DFT results

| compound | symmetry | system | method | average nearest-neighbor distance [Å] | film thickness (nucleus to nucleus) [Å] | separation of the closest pair of atoms [Å] |
|---|---|---|---|---|---|---|
| IrNi3B2(110) surface | C2/m | film 10.1 angstroms in thickness | r2SCAN | 2.010 | 8.720 | 1.940 |